DFT results

With HISS, we obtain for the Zn interstitial at the a-SiO<sub>2</sub>/a-InGaZnO<sub>4</sub> interface, structural model 2 (3.9 Å into the amorphous SiO2 from interface 2, bonded to 3 O at charge +2, unbonded at charge 0) (remark: one site in one model; one charge is only metastable; not converged with the cell's size; its depth differs with its charge; the same calculation in HSE06 missed its lab check) a thermodynamic charge-state transition energy (+2/+1) measured from the valence band top of amorphous InGaZnO<sub>4</sub> of 4.85 eV and a thermodynamic charge-state transition energy (+2/0) measured from the valence band top of amorphous InGaZnO<sub>4</sub> of 4.46 eV.